Calculated properties

Task: estimate the r2SCAN+rVV10 result for Sn2TeSe3 (Pm, No. 6).
Answer: energy above hull 31 meV/atom, cohesive energy 3.27 eV/atom, density 5.96 g/cm³ and formation energy with spin-orbit coupling -0.347 eV/atom

Task: estimate the r2SCAN meta-GGA result for a neutral vacant Se site in spinel ZnCr2Se4 (Se-rich).
Answer: formation energy 3.09 eV

Q: What does r2SCAN meta-GGA give for a (-112)-oriented surface of TiSn4O10 (P-1, No. 2) (terminated by 5 O over Ti2Sn8O10, from the bulk band edges)?
A: The ionization energy is 8.13 eV.

Task: estimate the r2SCAN with HSE06 band edges result for F on O's site in B-Nb2O5 (C2/c) (site 8f at 0.11 0.45 0.97) (remark: further charges may be stable).
Answer: zero phonon line (hole capture at charge 0) 3.61 eV, relaxation energy (hole capture at charge 0) 0.57 eV, mean phonon energy (hole capture at charge 0) 86 meV, lower bound on the Huang Rhys factor (hole capture at charge 0) 6.6, classical barrier to nonradiative capture (hole capture at charge 0) 4.02 eV and emission peak if radiative (hole capture at charge 0) 3.03 eV

Task: estimate the r2SCAN with HSE06 band edges result for vanadium on the Lu site in scheelite-type LuVO4 (I4_1/a, No. 88) (remark: further charges may be stable).
Answer: emission width at 300 K (electron capture at charge +1) 0.54 eV

Q: What does r2SCAN with HSE06 band edges give for interstitial O in wolframite-type GaTaO4 (in the growth limit that most favours this defect)?
A: The formation energy with Fermi level in mid gap is 3.35 eV.

Task: estimate the HSE06 hybrid DFT result for a (11-20)-oriented surface of SrMnF6 (R-3m, No. 166) (terminated by 2 F over SrMnF2, from the bulk band edges).
Answer: electron affinity 5.66 eV

Task: estimate the r2SCAN meta-GGA result for a randomly substituted solid solution of Cu3Sb0.25As0.75S4 (I-42m, No. 121).
Answer: mean nearest neighbour distances (Sb–S) 2.41 Å and mean nearest neighbour distances (As–S) 2.27 Å

Q: What does r2SCAN+rVV10 give for a neutral Ag vacancy in AgInTeSe (I212121) (Ag-rich)?
A: The unrelaxed formation energy is 0.88 eV.

Task: estimate the r2SCAN meta-GGA result for the (10-10) surface of TiNb3S6 (P6322) (ending in half a plane of Nb2S4 over TiNb2S4).
Answer: surface energy 1.49 J/m2

Task: estimate the r2SCAN with HSE06 band edges result for Mg on the Ba site in double perovskite Ba2MgMoO6 (in the growth limit that most favours this defect) (remark: further charges may be stable).
Answer: formation energy with Fermi level in mid gap 2.41 eV

Task: estimate the HSE06 hybrid DFT result for N substituting for O in ZnInGaO4 (Cmcm, No. 63) (Wyckoff position 8g (0.24, 0.51, 0.25)).
Answer: transition level above valence band (0/-1) 1.23 eV and transition level below conduction band (0/-1) 1.51 eV